compound; case; functional; remark; result
the gas-phase dissociative electron attachment e⁻ + InCl2(NC4H8) → InCl(NC4H8) + Cl⁻; ligand: pyrrolidino; ωB97M-V//ωB97X-D3(BJ); not checked against measurements; thermochemical onset at 0 K 0.06 eV
gas-phase reaction Fe(CO)4(py) → Fe(CO)3(py) + CO; py: pyridine; a collision-limit estimate on ωB97M-V//PBE0-D3(BJ); "not checked against measurements; unsure, as CCSD(T) disagrees; a ground state's spin is unsure"; "upper limit of log10 k∞ (k∞ in s⁻¹) at 200 °C 9.2; upper limit of log10 k∞ (k∞ in s⁻¹) at 300 °C 11.1; upper limit of log10 k∞ (k∞ in s⁻¹) at 400 °C 12.4"
4-atom W cluster adsorbed on Si(111) whose top Si atoms each carry one CH₃; putative global minimum, unreacted with the surface; PBEsol; "the same calculation in r2SCAN+rVV10 missed its lab check; may include a change of the surface itself; rests on an intact structure that is metastable against reacting with the surface"; energy cost of splitting off one atom as an isolated adatom 5.97 eV
Si₃N₄ layer on the (11̄00) surface of GaN; "N atom (bonded to 3 Si at 1.76 to 1.80 Å; 1.8 Å into the amorphous Si3N4 from the interface) in a stack"; HSE06; one small model of the interface; net charge on N from ground-state IAO population analysis -1.11 e
amorphous InGaZnO₄ (a-InGaZnO₄); O atom (bonded to 2 In, 1 Ga and 1 Zn at 1.88 to 2.19 Å), pristine, quenched model 2; LAK on r2SCAN geometries; "such values missed their lab check; a learned potential made the glass"; ¹⁷O quadrupolar coupling constant C_Q 2.33 MHz
SnO₂ (P42/mnm) doped on the O site at an atomic ratio H/(H + O) = 1.56% (8.6×10²⁰ cm⁻³); periodically repeated neutral dopants, lattice constants fixed at the undoped r2SCAN values, no SOC; TASK on r2SCAN geometries; the same calculation in HSE06 missed its lab check; "electron optical effective mass 0.469 m0; unscreened plasma energy ħω_p 1.59 eV"
CCHCHCHCCHC* + O* -> CCHCCHCHCC* + OH* on Ru (101̄1); -; RPBE//rev-vdW-DF2; -; transition-state energy relative to the separately adsorbed reactants 1.84 eV
Si–N bond scission in aqueous Si(CH₃)(NH₂)₂-NHSiH₃, a molecular model of SiCN, by H2O with the aid of H₃PO₄; extra explicit waters: 3, etchant: 1 M, mechanism: associative; ωB97M-V/SMD//B3LYP-D4; "this method missed its lab check; probably overstates the barrier, as another protonated group would leave first; ωB97M-V's Si-N barriers are far below those from measured etch rates"; "overall free-energy barrier ΔG‡ (25 °C, largest climb from the reactants or any earlier minimum) 44.9 kJ/mol; common logarithm of the transition-state theory (TST) rate per bond per second in 1 molar etchant at 25 °C 4.9"